{"formula": "a 5-layer stack of MoS2 in AbA BcB CaC AcA BaB stacking", "case": "sites lettered from the bottom, anions in capitals", "xc": "r2SCAN+rVV10", "remark": "not checked against measurements", "interlayer binding energy Eb per interface [meV/Å²]": 22.19, "change in electrostatic potential from the bottom vacuum to the top vacuum [mV]": -56.6, "P_2D (out of plane, positive upward) [pC/m]": -0.501}
{"formula": "parallel-stacked bilayer WS2 along the AbA BcB → AbA CaC sliding path", "case": "ε_biaxial = +2%, registry given bottom first, anions in caps", "xc": "optB86b-vdW", "remark": "not checked against measurements; sensitive to the choice of valence shells", "interlayer E_bind [meV/Å²]": 24.45, "energy barrier to lateral sliding of the layers [meV per unit cell]": 15.76, "areal sliding energy barrier [meV/Å²]": 1.742, "interlayer shear strength [MPa]": 474}